compound & symmetry & system & functional & remark & result \\
\hline
Al3GaSi2O10 & Pnn2 & - & PBEsol & without LO-TO splitting & highest phonon wavenumber at q = 0 (without LO–TO splitting) 1068 cm⁻¹ \\
CaScAg2Pb2 & P-3m1 & on the lattice of CaScCu2Pb2 & PBEsol & - & calculated band-gap energy 0.00 eV \\
Cd4O5Sr & I4/m & - & SOGGA & doubtful & average electronic part of the relative permittivity 6.524; mean long-wavelength refractive index 2.554 \\
Mo3TaZr2 & P2/m & - & HSE06 & - & calculated band-gap energy 0.00 eV \\
AlPSeSi & P3m1 & - & r2SCAN+D4 & - & enthalpy of formation -0.48 eV/atom \\
Bi12O20Sn & I23 & - & MACE-MPA-0 (machine-learned potential) & - & longitudinal wave velocity of the polycrystalline aggregate 3.017 km s⁻¹; vt (polycrystal) 1.748 km s⁻¹; θD from elastic constants 224.5 K \\
AuPbBi & P3m1 & on the lattice of AuSnBi & PBEsol & - & electronic DOS in a window of about ±0.2 eV centered on the Fermi energy 0.470 states/eV per atom; mean Fermi velocity ⟨vF⟩ 10.87 10⁵ m/s \\
OTi2Zr & Imma & - & LDA & doubtful: it includes the strain energy of another functional's geometry & ΔE_mix vs. R-3c Zr3O and R-3c Ti3O -33.06 meV/atom \\